vdW-DF-cx run on YAl3 (Pm-3m), on the lattice of YPt3 finished: DOS within ~0.2 eV of EF = 0.253 states/eV per atom, avg. Fermi velocity vF = 9.204 10⁵ m/s, modulus of rigidity (Hill average) = 93.26 GPa, modulus of elasticity (Hill average) = 225.3 GPa, second-order elastic constant C11 = 239.9 GPa, second-order elastic constant C12 = 72.78 GPa
HSE06@PBE run on ordered Hf0.25Zr0.75O2 (Amm2), at 5 GPa finished: computed band gap = 6.2 eV
DFT (PBEsol) run on TiAl (titanium monoaluminide) (P-6m2), -2% biaxial strain in the (0001) plane finished: out-of-plane strain normal to (0001) = 1.072 %
PBE+D3(BJ) run on W3MoS2Se6 (P3m1) finished: effective mass of electrons = 0.52 m₀
DFT (PBE) run on layered perovskite Sr2MoO4 (I4/mmm) finished: average volume per atom = 14 Å³ per atom
DFT (PBE) run on ordered In0.5Al0.5P (P3m1) finished: second-order elastic constant C33 = 146.3 GPa, second-order elastic constant C44 = 30.64 GPa, Hill-averaged Poisson ratio = 0.274, Vickers hardness HV from an empirical formula = 5.605 GPa, longitudinal wave speed cL in a polycrystal = 5.755 km/s, polycrystalline transverse sound velocity = 3.211 km/s
DFT (PBE) run on LaBiTi2O6 (R32) finished: average volume per atom = 12 Å³ per atom
DFT (PBE) run on cubic spinel cadmium indium oxide finished: compression modulus = 127 GPa
DFT (PBE) run on GaAlAsSb (R3m), +2% biaxial strain in the (0001) plane, other dimensions held (remark: without LO-TO splitting) finished: highest Γ-point phonon frequency = 303 1/cm
DFT (PBEsol) run on CdZn3S2Te2 (Cmm2), +1% uniaxial strain along [001] finished: average volume per atom = 25 Å³ per atom
DFT (PBEsol) run on siderite (FeCO3) (R-3c), spins alternating (10-10) planes finished: magnetic moment = 0.0 μB/atom
HSE06 hybrid DFT run on Pb2Zr2N3F3 (Pmmm), at 10 GPa finished: computed minimum direct band gap = 0.290 eV
MACE-MPA-0 (machine-learned potential) run on CuGaBr4, two-dimensional structure, +1% biaxial strain in its plane finished: strain energy per atom = 0.904 meV atom⁻¹, average in-plane stress (tensile positive) = 0.330 N/m
HSEsol run on ScGaN2 (P4/mmm), +1% biaxial strain in the (100) plane finished: computed band gap = 0.2 eV
DFT (PBEsol) run on Sc2InN3 (P-3m1) finished: computed band gap = 1.0 eV
DFT-LDA run on HfTiAs2Br2, two-dimensional structure, +2% biaxial strain in its plane finished: computed minimum direct band gap = 1.392 eV